DFT results

fluorine interstitial in a-InGaZnO4, charge -1, as a fluoride ion, with F bonded to Ga at 2.06 Å, Ga at 2.23 Å, In at 2.24 Å, In at 2.61 Å by r²SCAN (remark: a learned potential made the glass) => highest local vibrational mode frequency of the defect (harmonic, frozen host) 363 cm^-1, net Bader charge of that fluorine atom -0.81 e